Q: What does DFT (r2SCAN) give for In4Ga2AsP5 (Cm, No. 8)?
A: The V/N is 24.2 Å³/atom.

Task: estimate the DFT (LDA) result for Cu2Ag3Al (P2/m, No. 10).
Answer: V/N 14.3 Å³/atom

Q: What does PET-OMAD-S+D3(BJ) (machine-learned potential) give for ordered Sn0.25Ge0.75S1.75Se0.25 (P3m1, No. 156)?
A: The V/N is 19.2 Å³/atom.

Q: What does DFT (r2SCAN) give for ordered Ga0.5Al0.5As0.5Sb0.5 (P3m1, No. 156)?
A: The V/N is 25.8 Å³/atom.